reaction of surface-bound H₂O with one iodine adatom to yield HI and OH, both adsorbed, on the Si-terminated (210) face of HfSi (b axis shortest, a axis longest) | rev-vdW-DF2 (remark: this method missed its lab check; a lower minimum lies just before the saddle) | activation barrier from the separately adsorbed reactants: 0.97 eV
bixbyite In2O3 (space group Ia-3), Ga on In's site, S6-symmetric In site, charge +2 | HSE06 (partly with r2SCAN force constants) + T-matrix (remark: not checked against measurements; the defect's scattering is probably a little low; a charged defect's resonance can depend on the cell's size; rough, as an atom is too loosely held to be harmonic) | lowest resonant phonon-scattering frequency (sharp or broad, from the scattering phase shifts): 2.4 THz
bare Mo(110), C atom (bonded to 3 C and Hf; one of 2 alike) of intact adsorbed Hf(MeCp)2Me(OMe), coverage 0.65 per nm² | r2SCAN ΔSCF on r2SCAN+rVV10 geometries (remark: its lab check passed, but had no case like this; partly dissociated, with a bond stretched by over 18%; at best metastable, as a reacted form is lower) | core-level C 1s binding energy (from the Fermi level, calibrated to one measured line): 285.07 eV
step Ni(CH₂CHCH₂)* + O* ⟶ CH₂CHCH₂O* + Ni* on the Ni(111) slab | r2SCAN+rVV10//rev-vdW-DF2 (remark: the same calculation in rev-vdW-DF2 missed its lab check; only an estimate, as no saddle converged) | activation barrier from the separately adsorbed reactants: 1.51 eV
ZrO₂ in the polar orthorhombic phase (space group Pca2_1, No. 29) with uncompensated V_O on 1.56% of O sites, (111) film at -2% biaxial strain, Zr32O63 cell, uniform polarization reversal with oxygen crossing the cation planes, through Pbcm | r2SCAN+rVV10 | volume per cation site (at the transition state): 32.40 Å³ | calculated band gap (at the transition state): 2.00 eV
amorphous indium gallium zinc oxide with an atomic ratio of In:Ga:Zn = 1:1:4, In atom (bonded to 5 O; 3.47 Å from the defect) at interstitial H (charge +1; as a hydroxyl; nearest metals Zn at 2.3 Å, Ga at 2.6 Å, Ga at 2.7 Å, In at 2.9 Å and Zn at 2.9 Å) | r2SCAN meta-GGA (remark: such values missed their lab check, which had only other elements; a learned potential made the glass; the sign means little, as η is near 1) | quadrupole coupling C_Q of ¹¹⁵In: 99 MHz | field-gradient asymmetry η: 0.93
indium zinc oxide (amorphous, 5 In per 1 Zn), In atom (bonded to 5 O; to 6 O without the defect; 3.11 Å from the defect) at interstitial H (charge -1; as a hydroxyl; nearest metals Zn at 2.5 Å, In at 2.7 Å, In at 2.9 Å, In at 2.9 Å and In at 3.1 Å) | LAK on r2SCAN geometries (remark: such values missed their lab check, which had only other elements; a learned potential made the glass; it may ionize in a larger cell; metals trap two of the electrons, and in HSE06 such forms are almost never as stable as charge +1; includes a lasting rearrangement of the glass) | quadrupole coupling C_Q of ¹¹⁵In: -261 MHz
interstitial H in the Al₂O₃/Ge(001) interface region, 0.9 Å into the amorphous Al2O3 from interface 1, the upper (001) face of Ge against Al2O3, bonded to 1 O at charge +1, bonded to 1 O at charge -1 | TASK (remark: one site in one model; includes a wider rearrangement of the stack; the H stays a proton, with its electrons on the stack's own atoms; the same calculation in HSE06 missed its lab check) | transition level above valence band of Ge (+1/-1): 0.24 eV
clean Rh(111) surface, surface Rh atom (bonded to 9 Rh, and to Cl of the adsorbate; 0.1 Å above the adsorbate-free surface's top heavy atom; one of 2 alike) beside intact adsorbed SiMeCl3, coverage 1.01 per nm² | RPBE ΔSCF on r2SCAN+rVV10 geometries (remark: its lab check passed, but had no case like this; at best metastable, as a reacted form is lower) | core-level Rh 3d5/2 binding energy (from the Fermi level, calibrated to one measured line): 306.82 eV | core-level Rh 3d5/2 binding-energy shift (relative to the substrate's own line): -0.40 eV
reaction Ru(C2H5)Cp(CO)2* → Ru(C2H5)Cp(CO)* + CO* on Ru(10-15) precovered with 11.8 H per nm², 1.69 nm² cell | harmonic transition-state theory on optB88-vdW//rev-vdW-DF2 (remark: the same calculation in rev-vdW-DF2 missed its lab check on clean surfaces' barriers; the saddle has no imaginary mode on a rigid slab; may be too fast, as any rise to the separated fragments isn't counted) | log10 of the forward rate constant in s⁻¹ (200 °C): 10.1 | log10 of the forward rate constant in s⁻¹ (300 °C): 10.5 | log10 of the forward rate constant in s⁻¹ (400 °C): 10.8 | log10 of the reaction probability per collision from the gas (300 °C, if the layer doesn't block it): 0.0
amorphous indium gallium zinc oxide with an atomic ratio of In:Ga:Zn = 2:1:3, In atom (bonded to 4 O; 3.06 Å from the defect) at interstitial H (charge -1; as H on metal; nearest metals Zn at 1.6 Å, In at 1.9 Å, In at 3.1 Å, In at 3.3 Å and Zn at 3.5 Å) | HSE06 on r2SCAN geometries (remark: such values missed their lab check, which had only other elements; a learned potential made the glass; usually not the lowest form at this charge) | quadrupole coupling C_Q of ¹¹⁵In: -136 MHz
zinc-blende GaP (space group F-43m), vacancy-mediated Sc diffusion on the Ga sublattice, path: the lowest for long-range travel, charge -3 | HSE06 hybrid DFT (remark: not checked against measurements) | migration barrier: 2.15 eV
Ta₂AlC (space group P6₃/mmc), V_Al–N complex, N next to 3 Al and 2 Ta, including the vacancy's formation, N taken from NH3 with release of H2, removed Al referred to the pure element | RPBE on rescaled r2SCAN geometries (remark: not checked against measurements; a site further from the vacancy may bind it more) | solution energy (without zero-point energy): 2.69 eV | solution energy (with zero-point energy from r2SCAN): 2.30 eV
the Si adatom on Mo/Si-terminated C11b MoSi2(103), ideal cut | r2SCAN meta-GGA (remark: not checked against measurements; may include the magnetism of the slab's underside; this ideal face wouldn't be stable in equilibrium) | Vineyard attempt frequency (along [010]): 1.2 THz | magnitude of the saddle's imaginary frequency (along [010]): 1.5 THz
NbSi₂ (space group P6₂22), Pdᵢ migration | r2SCAN meta-GGA (remark: not checked against measurements) | migration barrier (along [100]): 1.34 eV | migration barrier (in all three dimensions): 1.68 eV | solution energy at the highest saddle (against bulk Pd): 3.96 eV
reaction Ni(Me-amd)2* → Ni(CH3NC(CH3)NCH2)(Me-amd)* + H* on Ni/Si-terminated NiSi(111) precovered with 5.2 Cl per nm², 1.54 nm² cell, Me-amd: N,N'-dimethylacetamidinate | RPBE//rev-vdW-DF2 (remark: the layer rearranges into a higher form than its reference, and a lower one may exist; the search may have missed a lower arrangement of the layer) | activation barrier from the adsorbed reactant: 1.13 eV | energy of the transition state relative to the gas-phase reactant: 0.60 eV | energy of the transition state less that on the clean surface, both relative to the gas: 1.56 eV
polar Pca2₁ Hf₀.₅Zr₀.₅O₂ with cation-site fractions of 3.12% Ge and 3.12% Ti, stress-free, one quasi-random Hf15Zr15GeTiO64 cell, lowest unconstrained path found for polarization reversal in 32 formula units | HSE06 on r2SCAN+rVV10 geometries (remark: the saddle is unconfirmed) | calculated band gap (at the transition state): 5.00 eV
gaseous nBu, name: butyl radical | G0W0@ωB97X-D3(BJ)//ωB97X-D3(BJ) (remark: not checked against measurements) | binding energy of occupied level 1 (counted from the highest, with levels of like energy grouped): 8.5 eV | binding energy of occupied level 2 (counted from the highest, with levels of like energy grouped): 12.1 eV | binding energy of occupied level 3 (counted from the highest, with levels of like energy grouped): 12.4 eV | binding energy of occupied level 4 (counted from the highest, with levels of like energy grouped): 13.5 eV | binding energy of occupied level 5 (counted from the highest, with levels of like energy grouped): 13.8 eV | binding energy of occupied level 6 (counted from the highest, with levels of like energy grouped): 14.1 eV
antipolar Pbca phase of HfO₂ with 12.5% Ti substitution on the cation sublattice, clamped to the polar phase's (001) plane at +2% biaxial strain, in its own lowest orientation, one quasi-random Hf28Ti4O64 cell | r2SCAN meta-GGA (remark: not checked against measurements) | calculated band gap (counting any defect levels): 3.25 eV
beta-Ga₂O₃ (space group C2/m), substitutional Mo impurity at the Ga site (Mo_Ga), charge +1, spin 1, on the Ga site with 6 O at a mean 2.00 Å, about C1 symmetry, nucleus: Ga with 6 O at 1.92 to 2.12 Å, 3.12 Å from the atom with the most spin | r2SCAN on HSE06 geometries | quadrupole coupling eQVzz/h of ⁶⁹Ga: 9.61 MHz | net spin on the atom (in its Voronoi cell): 0.010 electrons
wurtzite AlN, Ga–vacancy complex (Ga_Al–Va_Al), charge -2, spin 1/2, about Cs symmetry, nucleus: Al with 4 N at 1.88 to 1.90 Å, 4.6 Å from the atom with the most spin, mean of 2 alike | HSE06 hybrid DFT (remark: the isotropic part lacks core polarization) | isotropic ²⁷Al hyperfine coupling a: 1.12 MHz | axial ²⁷Al hyperfine coupling b (A∥ = a + 2b): 1.06 MHz
clean α-Al₂O₃(0001) surface, intact adsorbed TiBr4, coverage 0.73 per nm² | r2SCAN on r2SCAN+rVV10 geometries (remark: partly dissociated, with a bond stretched by over 18%) | shift of the vacuum level by the adsorbate (relative to the adsorbate-free surface): 0.52 eV
HfO₂ (polar orthorhombic Pca2₁) doped with La on 6.25% of the cation sublattice and charge-balanced by vacancies on 1.56% of O sites, clamped to the polar phase's (001) plane at +1% biaxial strain, in its own lowest orientation, one quasi-random Hf30La2O63 cell | r2SCAN meta-GGA (remark: not checked against measurements) | shortest edge of the pseudocubic cell: 5.040 Å | middle edge of the pseudocubic cell: 5.107 Å | longest edge of the pseudocubic cell: 5.334 Å
quartz (SiO₂) (space group P3₂21), P–O complex (P_Si–Oᵢ), net spin 0 μB at charge +1 and 1 μB at charge 0, in a metastable form at charge 0 | r2SCAN meta-GGA (remark: one vibration describes it poorly; such barriers missed their lab check, and real ones can be far lower) | classical capture barrier from the configuration-coordinate curves (hole capture at charge 0): 0.31 eV
HfZrO4 (space group Pc), N on O's site next to Sr on Hf's site, polar orthorhombic phase, Hf and Zr in alternate (001) planes, charge -1, on the O site with 2 Hf at 2.12 to 2.24 Å and 2 Zr at 2.15 to 2.26 Å, atom: Sr with 7 O at 2.30 to 2.87 Å and 1 N at 2.53 Å, part of the defect | HSE06 ΔSCF on r2SCAN geometries (remark: such values missed their lab check, which had only other elements) | core-level Sr 3d binding-energy shift (relative to Sr on Hf's site at charge -2): 0.62 eV
wurtzite GaN, B–Fe complex (B_Ga–Fe_Ga), charge +1, spin 3, about C1 symmetry, nucleus: Fe with 4 N at 1.94 to 2.06 Å, part of the defect and with the most spin | r2SCAN on HSE06 geometries (remark: a state with opposed spins is lower; not HSE06's ground state) | net spin on the atom (in its Voronoi cell): 4.005 electrons
orthorhombic (Pca2_1) HfO₂(001) ferroelectric capacitor with W(110) electrodes at zero bias, 8 cation planes thick, bcc W strained to fit the film, abrupt single-domain model, polarization counted from cubic fluorite | LDA on r2SCAN+rVV10 geometries (remark: the same calculation in r2SCAN+rVV10 missed its lab check; includes any change in the interface's bonding) | change in the electron barrier on polarization switching (pointing away from the electrode minus toward it): -0.44 eV
diffusion of the O self-interstitial along the (111) twin boundary in monoclinic HfO2, charge -2 | DD-PBE0 (remark: the same calculation in r2SCAN missed its lab check; no finite-size charge correction; the two grains differ in potential) | migration barrier (along [1-10]): 1.78 eV | migration barrier (in the plane, perpendicular to [1-10]): 1.92 eV | migration barrier in the easiest direction minus the bulk's: 1.54 eV
indium gallium oxide (amorphous, 2 In per 1 Ga), Ga atom (bonded to 4 O; 3.47 Å from the defect) at an O vacancy (charge +2; the missing O was bonded to 4 In; nearest metals In at 1.8 Å, In at 2.3 Å, In at 2.5 Å, In at 2.8 Å and Ga at 3.5 Å) | r2SCAN meta-GGA (remark: not checked against measurements; a learned potential made the glass; includes a lasting rearrangement of the glass; without the cell's charged background, about 0.2 eV higher per unit of positive charge; with the core hole its sign may differ) | initial-state Ga 1s binding-energy shift (relative to its element's mean in the defect-free film): 0.04 eV | initial-state Ga 1s binding-energy shift (relative to the same atom without the defect): 0.12 eV
1T-PtSe₂ monolayer, free-standing, with one top-side Se point vacancy and one Ca atom, where it lands from above, in a periodic sheet of 47 atoms | r2SCAN+rVV10 | highest filled level relative to the vacuum (on the atom's side): -5.01 eV | lowest empty level relative to the vacuum (on the atom's side): -4.46 eV
amorphous In-Ga-Zn oxide (In:Ga:Zn = 1:4:1), O atom (bonded to 1 In and 2 Ga; 3.38 Å from the defect) at an O vacancy (charge 0; the missing O was bonded to 3 In and 1 Ga; nearest metals Ga at 1.6 Å, In at 1.8 Å, In at 2.6 Å, In at 2.7 Å and Ga at 3.2 Å) | LAK on r2SCAN geometries (remark: such values missed their lab check; a learned potential made the glass) | quadrupole coupling C_Q of ¹⁷O: 6.14 MHz
gas-phase ligand exchange between Al(N(CH₃)₂)3 and Si₂H₆ yielding Al(N(CH₃)₂)2(SiH₃) and SiH₃N(CH₃)₂ | ωB97X-D3(BJ) | activation entropy at 298 K and 1 bar (from separated reactants, singlet path): -180.9 J/(mol K) | zero-point contribution to the activation enthalpy (from separated reactants, singlet path): 9.8 kJ/mol